Calculated properties

## rhombohedral yttrium oxychloride, Te-on-Cl substitution (Te_Cl), substitution level 1/8
r2SCAN+D3(BJ)-ATM results
remark: doubtful: differences from other cells or methods may come from unequal k-meshes, smearings or other settings
highest spin magnetic moment among all atomic sites: 0.664 Bohr magnetons

## GeSi8C (Cm), Sn substituting for Si (site 5 of 8), 3.12% Sn
GGA-PBEsol results
calculated HOMO-LUMO energy gap ΔEHL: 0.000 eV

## ordered Ba0.75Ca0.25 (C2/m, #12)
GGA-PBEsol results
unit cell dimension a: 8.411 angstrom
b-axis length: 8.411 angstrom
c lattice constant: 12.87 angstrom

## Hf2ZnIn, (110) film, about 8 Å thick, with Mg for the outermost In
GGA-PBEsol results
near-Fermi-level density of states (DOS, window half-width ≈ 0.2 eV): 0.984 states/eV per atom

## CdInGaO4 (Cm, #8), H-on-O substitution (H_O) (next to 2 Cd, 1 Ga and 1 In), substitution level 1/16
LDA results
remark: doubtful: it includes the strain energy of another functional's geometry
energy of substitution: 3.4 eV

## Ba2Mn2As2O (C2/m, #12), Cl-on-O substitution (Cl_O), substitution level 1/4
r2SCAN+rVV10 results
remark: doubtful
total magnetization of the cell: 0.002 Bohr magnetons
highest spin magnetic moment among all atomic sites: 4.012 Bohr magnetons

## Pt2AgCuAl4 (Pmm2)
vdW-DF3-opt2 results
near-Fermi-level density of states (DOS, window half-width ≈ 0.4 eV): 0.294 states/eV per atom

## CoPt (I41/amd, #141), (101)-oriented surface, film 10.0 angstroms in thickness
GGA-PBEsol results
mean nearest-neighbor separation: 2.576 angstrom
film thickness t from the outermost nuclear positions: 9.019 angstrom
minimum distance between any two atoms: 2.537 angstrom

## La2GaSi3 (Fmmm, #69), K-on-La substitution (K_La) (next to 4 Ga and 8 Si), 12.5% K doping
HISS+SOC results
near-Fermi-level density of states (DOS, window half-width ≈ 0.4 eV): 0.396 states/eV per atom

## PdNb2Te6 (C2/m, #12), nanosheet, 1-layer-thick film
r2SCAN+D3(BJ) results
mean nearest-neighbor separation: 2.718 angstrom
separation of the outermost nuclei along the surface normal: 4.258 angstrom
unit cell dimension a: 3.575 angstrom
b-axis length: 20.13 angstrom

## Cr2GaC (chromium gallium carbide) (R-3m, #166), neutral Ga antisite on the Cr site (Ga_Cr), 28 atoms/cell
GGA-PBEsol results
mean outward relaxation of the nearest neighbours around the defect: 0.037 angstrom
largest host-atom relaxation distance: 0.173 angstrom

## MgPb3SnS5 (Cm, #8), Ag-on-Pb substitution (Ag_Pb) (site 2 of 3), substitution level 1/9
HSE06 results
calculated width of the largest electronic gap close to EF: 0.766 eV
calculated HOMO-LUMO energy gap ΔEHL: 0.000 eV